Calculated properties

[DFT (LDA)] ThSc [P4/mmm] (remark: doubtful: the cell and its end members may not have kept one structure): mixing energy relative to Th and Sc in the Fm-3m structure = 6.837 meV atom⁻¹